Simulation summary

Q: What does rSCAN give for B2NP (space group P-4m2) ((001) plane strained biaxially by -2%)?
A: The calculated smallest direct gap is 0.690 eV.

Q: What does r2SCAN give for Sr3AsCl3 (space group Pm-3m)?
A: The calculated smallest direct gap is 1.983 eV.

Task: estimate the DSH result for Ag3As11 (space group Cm) ((001) plane strained biaxially by -1%).
Answer: calculated smallest direct gap 1.161 eV

Q: What does HSE06@PBE give for LiZnP (space group F-43m)?
A: The calculated smallest direct gap is 2.623 eV.